r²SCAN gives GaAlS<sub>3</sub> (space group R-3, rhombohedral) a m<sub>h</sub>* (harmonic average over directions) of 0.631 m₀.

GGA-PBE predicts that Ba<sub>2</sub>BiTaO<sub>6</sub> (space group Pmm2, orthorhombic) ((100) in-plane biaxial strain of +4.5%) (remark: without LO-TO splitting) has a highest-frequency Γ mode without LO–TO splitting of 745 cm^-1.